DFT results

crystal	symmetry	case	functional	remark	result
cuprite (Cu<sub>2</sub>O)	-	H<sub>i</sub>-H<sub>i</sub> associate, charge 0, C1 symmetry, local vibrational mode: the 5th highest of 6 found about its light atoms, a bend or wag of H across its bonds to Cu and Cu	r2SCAN meta-GGA	the structure may be metastable in r2SCAN; the defect has a further local mode, which wasn't calculated	isotope shift of the harmonic wavenumber (¹⁸O in place of ¹⁶O at an O 0.98 Å from the defect's H) -5.3 cm-1
bixbyite In<sub>2</sub>O<sub>3</sub>	#206	C<sub>O</sub>-H<sub>i</sub> associate, charge -1, C1 symmetry, local vibrational mode: the highest of 4, mainly a stretch of C-H	r2SCAN meta-GGA	-	isotope shift of the harmonic wavenumber (D in place of the defect's H) -811.9 cm-1; harmonic H/D wavenumber ratio (D in place of the defect's H) 1.364; isotope shift of the harmonic wavenumber (¹³C in place of ¹²C at the defect's C) -8.6 cm-1
Ge	-	N<sub>Ge</sub>, at the measured lattice, charge 0, Td symmetry, local vibrational mode: the only one, 3-fold degenerate	r2SCAN meta-GGA	the cell may be too small; may depend on the cell's size and k-points	isotope shift of the harmonic wavenumber (¹⁵N in place of ¹⁴N at the defect's N) -10.3 cm-1
Si	-	B<sub>Si</sub>-V<sub>Si</sub> associate, charge 0, Cs symmetry, local vibrational mode: the 2nd highest of 2	r2SCAN meta-GGA	-	isotope shift of the harmonic wavenumber (¹⁰B in place of ¹¹B at the defect's B) 26.6 cm-1; isotope shift of the harmonic wavenumber (³⁰Si in place of ²⁸Si at a Si 2.03 Å from the defect's B) -3.1 cm-1
wurtzite BeO	-	H<sub>i</sub>, charge -1, C3v symmetry, local vibrational mode: the 2nd highest of 2	r2SCAN meta-GGA	-	isotope shift of the harmonic wavenumber (D in place of the defect's H) -456.3 cm-1; harmonic H/D wavenumber ratio (D in place of the defect's H) 1.371
InP	-	V<sub>In</sub>-H<sub>i</sub> associate, charge -2, C3v symmetry, local vibrational mode: the 2nd highest of 3, a bend or wag of H across its bond to P, 2-fold degenerate	r2SCAN meta-GGA	-	isotope shift of the harmonic wavenumber (D in place of the defect's H) -154.9 cm-1; harmonic H/D wavenumber ratio (D in place of the defect's H) 1.354
β-Si<sub>3</sub>N<sub>4</sub>	-	P<sub>Si</sub>-H<sub>i</sub> associate, charge 0, Cs symmetry, local vibrational mode: the 2nd highest of 3	r2SCAN meta-GGA	may lie within the host's longitudinal optical band	isotope shift of the harmonic wavenumber (¹⁵N in place of ¹⁴N at an N 1.00 Å from the defect's H) -16.4 cm-1
4H-SiC	#186	C<sub>Si</sub>-C<sub>i</sub> associate, 4H polytype, charge +2, Cs symmetry, local vibrational mode: the 2nd highest of 5	r2SCAN meta-GGA	-	isotope shift of the harmonic wavenumber (¹³C in place of ¹²C at both of the defect's C) -25.3 cm-1
monoclinic HfO<sub>2</sub>	#14	Si<sub>Hf</sub>-H<sub>i</sub> associate, charge +1, C1 symmetry, local vibrational mode: the 2nd highest of 6, a bend or wag of H across its bond to O	r2SCAN meta-GGA	-	isotope shift of the harmonic wavenumber (¹⁸O in place of ¹⁶O at an O 0.99 Å from the defect's H) -1.8 cm-1
InGaZnO<sub>4</sub>	#10	N<sub>i</sub>, Ga and Zn ordered in rows, charge 0, C1 but nearly Cs symmetry, local vibrational mode: the 2nd highest of 2, an asymmetric Ga-N-In stretch	r2SCAN meta-GGA	its lab check passed, but had no case like this	isotope shift of the harmonic wavenumber (¹⁵N in place of ¹⁴N at the defect's N) -21.1 cm-1
beta-Ga<sub>2</sub>O<sub>3</sub>	-	C<sub>O</sub>, charge -1, at a 3-fold site of O, Cs symmetry, local vibrational mode: the 2nd highest of 2	r2SCAN meta-GGA	its lab check passed, but had no case like this	isotope shift of the harmonic wavenumber (¹³C in place of ¹²C at the defect's C) -29.4 cm-1
alpha-Al<sub>2</sub>O<sub>3</sub>	#167	C<sub>O</sub>-H<sub>i</sub> associate, charge 0, C1 symmetry, local vibrational mode: the highest of 2, mainly a stretch of C-H	r2SCAN meta-GGA	-	isotope shift of the harmonic wavenumber (D in place of the defect's H) -843.1 cm-1; harmonic H/D wavenumber ratio (D in place of the defect's H) 1.365; isotope shift of the harmonic wavenumber (¹³C in place of ¹²C at the defect's C) -8.5 cm-1
hafnon (HfSiO<sub>4</sub>)	-	B<sub>Si</sub>-H<sub>i</sub> associate, charge 0, C1 symmetry, local vibrational mode: the 2nd highest of 4	r2SCAN meta-GGA	its lab check passed, but had no case like this	isotope shift of the harmonic wavenumber (¹⁰B in place of ¹¹B at the defect's B) 41.0 cm-1
rutile GeO<sub>2</sub>	#136	H<sub>i</sub>, charge +1, Cs symmetry, local vibrational mode: the highest of 4, mainly a stretch of O-H	r2SCAN meta-GGA	rough, as the stretch pulls hard on its neighbours	isotope shift of the harmonic wavenumber (D in place of the defect's H) -894.1 cm-1; harmonic H/D wavenumber ratio (D in place of the defect's H) 1.373; isotope shift of the harmonic wavenumber (¹⁸O in place of ¹⁶O at an O 0.99 Å from the defect's H) -10.8 cm-1
CuAu-I ordered InGaAs2	P-4m2	Si on Ga's site next to interstitial H, In and Ga in alternate (001) planes (the real alloy is mostly random), charge 0, Cs symmetry, local vibrational mode: the 5th highest of 5, an asymmetric As-Si-As stretch	r2SCAN meta-GGA	-	isotope shift of the harmonic wavenumber (³⁰Si in place of ²⁸Si at the defect's Si) -10.3 cm-1
tungstenite (WS<sub>2</sub>)	#194	H<sub>i</sub>, 2H polytype, at the measured lattice, charge 0, Cs symmetry, local vibrational mode: the 4th highest of 4, mostly of atoms other than the defect's H, in a phonon gap	r2SCAN meta-GGA	its lab check passed, but had no case like this	isotope shift of the harmonic wavenumber (D in place of the defect's H) -7.0 cm-1; harmonic H/D wavenumber ratio (D in place of the defect's H) 1.030; isotope shift of the harmonic wavenumber (³⁴S in place of ³²S at an S 1.43 Å from the defect's H) -5.6 cm-1
α-quartz SiO<sub>2</sub>	-	V<sub>Si</sub>-H<sub>i</sub> associate, charge -3, C1 symmetry, local vibrational mode: the highest of 3, mainly a stretch of O-H	r2SCAN meta-GGA	may depend on the cell's size and k-points; rough, as the stretch pulls hard on its neighbours	isotope shift of the harmonic wavenumber (D in place of the defect's H) -580.9 cm-1; harmonic H/D wavenumber ratio (D in place of the defect's H) 1.348; isotope shift of the harmonic wavenumber (¹⁸O in place of ¹⁶O at an O 1.05 Å from the defect's H) -9.4 cm-1
zircon-type ZrSiO<sub>4</sub>	-	F<sub>O</sub>-H<sub>i</sub> associate, charge -1, C1 symmetry, local vibrational mode: the highest of 4, mainly a stretch of Si-H	r2SCAN meta-GGA	a nearby empty level may soften the modes too much	isotope shift of the harmonic wavenumber (D in place of the defect's H) -640.8 cm-1; harmonic H/D wavenumber ratio (D in place of the defect's H) 1.391; isotope shift of the harmonic wavenumber (³⁰Si in place of ²⁸Si at a Si 1.46 Å from the defect's H) -2.3 cm-1
sinoite (Si<sub>2</sub>N<sub>2</sub>O)	-	C<sub>N</sub>-C<sub>N</sub> associate, charge +2, C1 symmetry, local vibrational mode: the 2nd highest of 2, mainly a stretch of Si-C, in a phonon gap	r2SCAN meta-GGA	its lab check passed, but had no case like this; the structure may be metastable in r2SCAN; may lie within the host's longitudinal optical band	isotope shift of the harmonic wavenumber (³⁰Si in place of ²⁸Si at a Si 1.88 Å from the defect's C) -4.2 cm-1
2H-MoS2	P63/mmc	N on S's site next to a vacancy of S, 2H polytype, at the measured lattice, charge +1, C3v symmetry, local vibrational mode: the highest of 2, 2-fold degenerate	r2SCAN meta-GGA	the structure may be metastable in r2SCAN	isotope shift of the harmonic wavenumber (¹⁵N in place of ¹⁴N at the defect's N) -21.9 cm-1
AlAs	-	O<sub>As</sub>-Si<sub>Al</sub> associate, charge +1, C3v symmetry, local vibrational mode: the 5th highest of 5, 2-fold degenerate, in a phonon gap	r2SCAN meta-GGA	its lab check passed, but had no case like this	isotope shift of the harmonic wavenumber (¹⁸O in place of ¹⁶O at the defect's O) -1.8 cm-1
HfZrO<sub>4</sub>	#7	C<sub>O</sub>-Si<sub>Hf</sub> associate, polar orthorhombic phase, Hf and Zr in alternate (001) planes, charge +4, at a 4-fold site of O, C1 symmetry, local vibrational mode: the 2nd highest of 5, mainly a stretch of O-C	r2SCAN meta-GGA	its lab check passed, but had no case like this	isotope shift of the harmonic wavenumber (¹³C in place of ¹²C at the defect's C) -36.3 cm-1; isotope shift of the harmonic wavenumber (¹⁸O in place of ¹⁶O at an O 1.28 Å from the defect's C) -23.4 cm-1
zinc-blende SiGe	F-43m	interstitial C, an ordered alloy, charge +1, C2v symmetry, local vibrational mode: the highest of 4	r2SCAN meta-GGA	-	isotope shift of the harmonic wavenumber (¹³C in place of ¹²C at the defect's C) -28.3 cm-1
GaN	-	V<sub>N</sub>-H<sub>i</sub> associate, charge 0, Cs symmetry, local vibrational mode: the highest of 3, an asymmetric Ga-H-Ga stretch	r2SCAN meta-GGA	rough, as the stretch pulls hard on its neighbours	isotope shift of the harmonic wavenumber (D in place of the defect's H) -511.6 cm-1; harmonic H/D wavenumber ratio (D in place of the defect's H) 1.401